First-principles data

## RbNaPb<sub>2</sub>Sb<sub>2</sub> [P3m1, No. 156]
PET-OMat-S (machine-learned potential) results
lowest optical phonon at the zone centre (negative if imaginary): 26.81 cm⁻¹

## La2PdZnO6 [R-3]
MACE-MPA-0 (machine-learned potential) results
lowest optical phonon at the zone centre (negative if imaginary): 28.46 cm⁻¹